| crystal | symmetry | system | functional | E_vac − E_CBM (semilocal DFT) [eV] | semilocal ionisation potential IP = E_vac − E_V [eV] |
|---|---|---|---|---|---|
| ScGaO3 | P63cm | (11-20) surface | r2SCAN meta-GGA | 2.86 | 6.79 |